First-principles data

r²SCAN predicts that FeRbS2 (C2/c) has a DOS within ~0.2 eV of EF of 0.387 states/eV per atom, a spin polarisation in the vicinity of the Fermi level of 94.95 % and a largest atomic spin magnetic moment of 2.497 Bohr magnetons. Experimentally, it has an ordered moment of 1.83 μB (for Fe, moment slightly tilted from chain axis).

LDA predicts that BiAuAsBr (R3m) has a DOS within ~0.2 eV of EF of 0.145 states/eV per atom.